Computed values

r2SCAN+U gives Co2BaNaO4 (I-4) a formation enthalpy of -1.74 eV atom⁻¹.
BSE on r2SCAN gives γ-NH4I a N K-edge XLD of 0.834 Mb and a BSE core-exciton binding energy of the first N K-edge peak of 1.1 eV.
r2SCAN meta-GGA gives GaYSeO6 (P312) a cell volume per atom of 11.4 Å³ per atom.
r2SCAN with spin-orbit coupling gives irarsite (IrAsS) (P213) a r²SCAN band gap including spin–orbit coupling of 1.78 eV.